The (310) face of tetragonal La4Sn intermetallic in I4/m, No. 87 was studied in r²SCAN+rVV10, where its vacuum work function equals 2.98 eV.
Within r²SCAN+rVV10, the (111) surface of Ti2RuPd in Fm-3m is found to have a vacuum work function of 3.91 eV.
The (110) surface of half-Heusler MgCuSb in F-43m was studied in r2SCAN meta-GGA, where its vacuum work function equals 3.92 eV.
The (001) face of tetragonal Zr2CuSb3 (zirconium copper antimonide) in P-4m2, No. 115 was studied in r²SCAN+rVV10, where its vacuum work function equals 4.71 eV.
Within r²SCAN+rVV10, the (001) face of tetragonal BaPtCd intermetallic in P4/nmm, No. 129 is found to have a vacuum work function of 1.99 eV.
Within DFT (PBE), the (101) face of orthorhombic LaIrAl intermetallic in Pnma, No. 62 is found to have a vacuum work function of 2.81 eV.
Within DFT (PBE), the (010) surface of CaAu in Cmcm is found to have a vacuum work function of 2.66 eV.
The (112) face of orthorhombic AcInSi (actinium indium silicide) in Imma, No. 74 was studied in r2SCAN meta-GGA, where its vacuum work function equals 3.58 eV.
Within DFT (PBE), the (112) face of tetragonal NbRh3 intermetallic in I4/mmm, No. 139 is found to have a vacuum work function of 4.80 eV.
The (110) face of cubic Sc3AgN (scandium silver nitride) in Pm-3m, No. 221 was studied in r2SCAN meta-GGA, where its vacuum work function equals 2.83 eV.
The (10-10) face of hexagonal Sm3Ni2RuAl3 intermetallic in P-62m, No. 189 (spin-restricted) was studied in r2SCAN meta-GGA, where its vacuum work function equals 2.83 eV.
The (041) face of orthorhombic La2Ni2Cd intermetallic in Cmmm, No. 65 (spin-restricted) was studied in r²SCAN+rVV10, where its vacuum work function equals 2.92 eV.
The (10-11) surface of La2Ir3Al in R-3m was studied in DFT (PBE), where its vacuum work function equals 2.95 eV.
The (0001) face of hexagonal Ti4As5 (titanium arsenide) in P-6m2, No. 187 was studied in r2SCAN meta-GGA, where its vacuum work function equals 5.43 eV.
The (001) surface of SrPtP in P21/c was studied in r2SCAN meta-GGA, where its vacuum work function equals 3.27 eV.
Within DFT (PBE), a rock-salt YAs(100) slab is found to have a vacuum work function of 4.02 eV.
The (201) face of monoclinic La4NiN (lanthanum nickel nitride) in C2/m, No. 12 (spin-restricted) was studied in r2SCAN meta-GGA, where its vacuum work function equals 2.65 eV.
The (111) face of cubic LiNiGa2 intermetallic in Fm-3m, No. 225 (spin-restricted) was studied in r²SCAN+rVV10, where its vacuum work function equals 3.47 eV.
a tetragonal Nb4N3(100) slab was studied in DFT (PBE), where its vacuum work function equals 3.18 eV.
Within DFT (PBE), the (001) surface of VW in P4/nmm is found to have a vacuum work function of 3.75 eV.
The (101) face of orthorhombic BaNiGa intermetallic in Pnma, No. 62 (spin-restricted) was studied in r2SCAN meta-GGA, where its vacuum work function equals 1.90 eV.
Within r²SCAN+rVV10, a TiNiSi-type LaPtSn(101) slab is found to have a vacuum work function of 2.88 eV.
The (001) face of tetragonal Ca5Si3 (calcium silicide) in I4/mcm, No. 140 was studied in r2SCAN meta-GGA, where its vacuum work function equals 3.91 eV.
The (001) face of tetragonal Na2TaIrSb2 (sodium tantalum iridium antimonide) in P-4m2, No. 115 was studied in r²SCAN+rVV10, where its vacuum work function equals 2.40 eV.
The (001) surface of CuSe in P4/nmm was studied in r2SCAN meta-GGA, where its vacuum work function equals 5.78 eV.
Within r2SCAN meta-GGA, the (110) face of monoclinic PdPtCu intermetallic in C2/m, No. 12 is found to have a vacuum work function of 4.79 eV.
The (201) face of orthorhombic Mg2Au intermetallic in Pnma, No. 62 was studied in r2SCAN meta-GGA, where its vacuum work function equals 3.69 eV.
The (100) surface of rock-salt LaTe in Fm-3m was studied in DFT (PBE), where its vacuum work function equals 2.88 eV.
The (102) face of tetragonal CsCu4Se3 (cesium copper selenide) in P4/mmm, No. 123 was studied in DFT (PBE), where its vacuum work function equals 4.14 eV.
Within r2SCAN meta-GGA, the (110) face of tetragonal CaPdH (calcium palladium hydride) in P4/mmm, No. 123 is found to have a vacuum work function of 2.65 eV.
The (001) face of orthorhombic Ba2LaRh3Si3 (barium lanthanum rhodium silicide) in Pmmn, No. 59 was studied in r²SCAN+rVV10, where its vacuum work function equals 2.51 eV.
The (310) surface of NiBe in Pm-3m (no spin) was studied in DFT (PBE), where its vacuum work function equals 4.42 eV.